Calculated properties

When interstitial O at the Σ5 (310)[001] symmetric tilt grain boundary in bcc Mo (0.31 nm² of boundary per O atom, tensile test along the boundary normal at T = 0 K, in-plane lattice constants held fixed, 52-site bicrystal, shortest in-plane dimension 5.2 Å, boundary separation 13 Å, zero strain at the length of the solute-free bicrystal) is calculated with r2SCAN meta-GGA (remark: a rearranged structure's, as it gave way in part first, so it may depend much on the loading steps), the distance between the Mo-O neighbours that the load stretches most (at the highest stress) is 3.67 Å, the radius of the largest void, to the nearest nucleus, at the highest stress is 2.3 Å and the maximum interatomic lateral slip at the point of maximum stress is 1.0 Å.
When Zn replacing Pd (Zn<sub>Pd</sub>) in Pd<sub>2</sub>Si (P-62m) (most favorable crystallographically distinct site) is calculated with r2SCAN meta-GGA (remark: not checked against measurements), the solution energy of Zn relative to bulk Zn and bulk Pd is 0.80 eV.
We ran HSE06 on r²SCAN geometries on B substituting for Ga at the Ga-core 60° perfect dislocation in GaAs (F-43m) (Burgers vector 1/2⟨110⟩, line along ⟨110⟩, glide plane (111), core structure: glide set, with a 5/7 ring and a single period, one defect per 16.0 Å of line) (remark: the same calculation in r2SCAN missed its lab check in Si) and found that its binding energy to the dislocation in charge state 0 (positive = attractive) is 0.78 eV.
We ran r²SCAN+rVV10 on the reaction Si-O + CH3OH → Si-OCH3 + H-O of one molecule with one Si-O bond in amorphous Si<sub>42</sub>C<sub>10</sub>O<sub>64</sub> cell representing H-free SiOC with 9 at.% C (single 1.67 Å bond picked for low TS energy, attacked Si 4-fold coordinated by O, leaving O 2-fold coordinated by Si, bond angle at that O 158°) (remark: barely checked against measurements; the glass is a bond-switching model; other bonds change too; probably about 0.2 eV too low, to judge by coupled cluster on molecules; includes the molecule's move from another atom, where it may react more easily) and found that its transition-state energy above the molecule's lowest state beside the bond is 0.66 eV.
When the reaction O-H* + SiH2(NEt2)2 → O-SiH2(NEt2)* + HNEt2 (first ligand exchange) on hydroxylated monoclinic HfO<sub>2</sub> (001) with a bridging OH density of 7.6 nm⁻² (lateral cell size 1.06 nm²) is calculated with r²SCAN+rVV10, the calculated thin-slab band gap including surface states before the reaction is 4.80 eV and the calculated HOMO–LUMO gap of the thin slab after reaction (including surface states, any gaseous by-product removed) is 4.02 eV.
We ran HISS on the N-O pair (N<sub>i</sub>–O<sub>i</sub>) in diamond cubic Si (total magnetic moment 0 μB for q = +1 and 1 μB for q = 0) (remark: one charge is never the lowest (negative U); this method missed its lab check) and found that its (+/0) level relative to the valence band maximum is 1.32 eV and its donor ionization energy (+/0) is 0.10 eV.
When a Ga atom (bonded to 4 O at 1.79 to 1.95 Å) in amorphous phase of In-Ga-Zn-O with 2:3:1 cation stoichiometry (non-defective cell, melt-quench realization 4) is calculated with r²SCAN with semicore states (remark: such values missed their lab check; a learned potential made the glass), the quadrupole interaction constant C_Q of the ⁷¹Ga nucleus is -19.4 MHz.
We ran r²SCAN ΔSCF on r²SCAN+rVV10 geometries on a surface O atom (bonded to H and 2 Al; donating an H bond to O; 1.3 Å below the adsorbate-free surface's top heavy atom) beside reacted acetylacetone (enol) (split into C5H7O2 (on Al) and H (on O)) on bare a-Al<sub>2</sub>O<sub>3</sub> (coverage = 0.90/nm2) (remark: one small patch, and a learned potential made the glass; other products may be lower) and found that its E<sub>B</sub>(O 1s) (adsorbate-free surface E<sub>vac</sub> = 0, calibrated to one experimental line) is 538.68 eV, its O 1s core-level shift with respect to the substrate line is 1.81 eV, its O 1s initial-state shift vs. the substrate line is 1.35 eV and its final-state component of the O 1s CLS (referenced to the substrate line) is 0.46 eV.